Computed values

compound; case; method; remark; ⁷¹Ga quadrupole coupling constant (C_Q) [MHz]; EFG asymmetry parameter η
InGaZnO4 (amorphous, low density, 5.24 g/cm³); "Ga atom (bonded to 5 O; 3.53 Å from the defect) at an O vacancy holding one H (charge -1; as H on metal; the missing O was bonded to 1 Ga and 2 Zn; nearest metals Zn at 1.3 Å, Zn at 1.6 Å, Ga at 1.7 Å, In at 3.1 Å and Zn at 3.5 Å)"; r2SCAN; "such values missed their lab check; a learned potential made the glass; metals trap two of the electrons, and in HSE06 such forms are almost never as stable as charge +1"; -11.5; 0.86